Simulation summary

## intermetallic Th3Ni [Cmcm, No. 63], nonmagnetic calculation
DFT-r2SCAN results
formation energy: -0.2 eV per atom

## intermetallic IrCuBe4 [F-43m, No. 216]
DFT-r2SCAN results
formation energy: -0.3 eV per atom

## intermetallic NaLi12Cu5Sn6 [P3m1, No. 156]
DFT-r2SCAN results
formation energy: -0.3 eV per atom

## sodium zinc selenide Na2ZnSe2 [Ibam, No. 72]
DFT-HSE06 results
formation energy: -1.1 eV per atom

## intermetallic Ti4CuAu3 [P4/nmm, No. 129]
DFT-r2SCAN results
formation energy: -0.4 eV per atom

## Cd15Ga16GeO16N16 [P1]
DFT-HSE06 results
formation energy: -0.8 eV per atom

## BeSiO3 [Ibam, No. 72]
DFT-HSE06 results
formation energy: -2.9 eV per atom

## Ga7Al9SiAs15 [R3m, No. 160]
DFT-r2SCAN results
formation energy: -0.5 eV per atom

## La2NdCuAl2O9 [P-3c1, No. 165]
DFT-r2SCAN results
formation energy: -3.1 eV per atom

## magnesium nickel oxide Mg4NiO5 [Fdd2, No. 43]
r2SCAN+U results
formation energy: -2.6 eV per atom

## Pr2ScGaO6 [P21/c]
DFT-r2SCAN results
formation energy: -3.3 eV per atom

## cesium lithium aluminum arsenide CsLi2AlAs2 [Ibam, No. 72]
r2SCAN+rVV10 results
formation energy: -0.8 eV per atom

## magnesium molybdenum sulfide MgMo3S4 [P1, No. 1]
r2SCAN+rVV10 results
formation energy: -1.0 eV per atom

## niobium ruthenium silicide NbRuSi2 [Immm, No. 71]
DFT-r2SCAN results
formation energy: -0.6 eV per atom

## zirconium palladium phosphide ZrPdP2 [P4/nmm, No. 129]
DFT-r2SCAN results
formation energy: -0.9 eV per atom

## cubic lanthanum aluminium oxide
DFT-r2SCAN results
formation energy: -3.6 eV per atom
experiment: La2Al2O6 (R-3c): formation enthalpy -3588 kJ/mol, or -3.7185 eV/atom (298 K)

## LaTaOF6 [P21, No. 4]
DFT-r2SCAN results
formation energy: -3.9 eV per atom

## cobalt aluminum oxide CoAlO3 [R3c, No. 161], nonmagnetic calculation
DFT-r2SCAN results
formation energy: -2.3 eV per atom

## sulvanite (Cu3VS4)
DFT-r2SCAN results
formation energy: -0.7 eV per atom

## Co3GeAs2 [Pnma]
DFT-r2SCAN results
formation energy: -0.2 eV per atom

## potassium tin selenide K4SnSe4 [Pnma, No. 62]
DFT-r2SCAN results
formation energy: -1.2 eV per atom

## Mn4FeGeB2 [I4/mcm]
DFT-r2SCAN results
formation energy: -0.3 eV per atom

## TiF4 (titanium(IV) fluoride) [I41/a, No. 88]
r2SCAN+U+rVV10 results
formation energy: -3.6 eV per atom
experiment: TiF4 (amorphous): formation enthalpy -1649 kJ/mol

## cesium scandium telluride CsSc2Te2 [I4/mmm, No. 139]
DFT-r2SCAN results
formation energy: -1.1 eV per atom

## cesium zinc oxide Cs6Zn2O5 [Cm, No. 8]
r2SCAN+rVV10 results
formation energy: -1.4 eV per atom

## HfTiN2 [R-3m]
DFT-r2SCAN results
formation energy: -1.9 eV per atom

## ordered Sr2Ag3Hg0.5Cd0.5As3O12 [P-1, No. 2]
r2SCANh results
formation energy: -1.6 eV per atom

## barium scandium osmium germanide BaSc3Os2Ge [P4/nmm, No. 129]
DFT-r2SCAN results
formation energy: -0.6 eV per atom

## BiRhTi4Sn14O40 [P-1, No. 2]
r2SCANh results
formation energy: -2.0 eV per atom

## TlFe7Sc15GeS32 [Cm]
DFT-r2SCAN results
formation energy: -1.6 eV per atom

## Co3B (tricobalt boride) [I-4, No. 82]
DFT-r2SCAN results
formation energy: -0.1 eV per atom

## Ti3C2N [Immm, No. 71]
DFT-r2SCAN results
formation energy: -1.3 eV per atom